DFT results

| compound | space group | case | theory | remark | result |
|---|---|---|---|---|---|
| tetragonal CaPt2GaSi | P4/nmm, tetragonal | (100) slab, 6.2 Å thick film | rev-vdW-DF2 | - | density of states within about 0.2 eV of the Fermi level 0.420 states/eV per atom |
| RhAs | - | (100) slab, ≈11-Å-thick layer | r²SCAN | - | density of states within about 0.2 eV of the Fermi level 0.618 states/eV per atom |
| trigonal ScPd2In2 | P-3m1, trigonal | (0001) slab, 10.9 Å thick film | MS-PBEl | - | density of states within about 0.2 eV of the Fermi level 0.315 states/eV per atom |
| tetragonal Mg3Ge2 | P4_32_12, tetragonal | (101) slab, 9.9 Å thick film | PBEsol | - | density of states within about 0.2 eV of the Fermi level 0.340 states/eV per atom |
| monoclinic TaMo2Se6 | Cm, monoclinic | - | rVV10 | - | density of states within about 0.2 eV of the Fermi level 0.425 states/eV per atom |
| monoclinic Ta3GeSi5 | C2, monoclinic | (001) slab, 19.8 Å thick film | PBEsol | - | density of states within about 0.2 eV of the Fermi level 0.548 states/eV per atom |
| tetragonal CaNi4Sn2 | I4/mcm, tetragonal | (101) slab, 5.4 Å thick film | r²SCAN+rVV10+SOC | - | density of states within about 0.2 eV of the Fermi level 0.762 states/eV per atom |
| tetragonal Hf3TaRh2 | P4/mmm, tetragonal | (110) slab, 4.6 Å thick film | HSE06 | - | density of states within about 0.2 eV of the Fermi level 0.654 states/eV per atom |
| monoclinic Y2Pt2In3 | C2/m, monoclinic | (001) slab, 20.3 Å thick film | r²SCAN+SOC | - | density of states within about 0.2 eV of the Fermi level 0.600 states/eV per atom |
| Sc2RuZn2 | I4/mmm | - | SG4 | doubtful | density of states within about 0.2 eV of the Fermi level 0.312 states/eV per atom |
| Cu2Sb2S5 | C2/m | sheet, 2 layers | r²SCAN+D3(BJ)-ATM+SOC | - | density of states within about 0.2 eV of the Fermi level 0.545 states/eV per atom |
| ZrNi2Al5 | I4/mmm | - | r²SCAN+SOC | - | density of states within about 0.2 eV of the Fermi level 0.296 states/eV per atom |
| cubic TiVFeCo | F-43m, cubic | (110) slab, 8.2 Å thick film | r²SCAN | doubtful | density of states within about 0.2 eV of the Fermi level 0.609 states/eV per atom; spin polarisation near the Fermi level 1.72 %; largest spin moment on one atom 2.096 μB |
| cubic RuFeRhGa | F-43m, cubic | (110) slab, 8.4 Å thick film | HSE06 | - | density of states within about 0.2 eV of the Fermi level 0.332 states/eV per atom; spin polarisation near the Fermi level 2.42 %; largest spin moment on one atom 3.589 μB |
| SrAgCu | - | (11-20) slab, t ≈ 11 Å, outermost Ag atoms replaced with Au | PBEsol | doubtful | density of states within about 0.2 eV of the Fermi level 0.411 states/eV per atom |
| orthorhombic Ir3Co | Imm2, orthorhombic | (100) slab, 5.4 Å thick film | BEEF-vdW | - | density of states within about 0.2 eV of the Fermi level 1.603 states/eV per atom; spin polarisation near the Fermi level -11.93 %; largest spin moment on one atom 1.778 μB |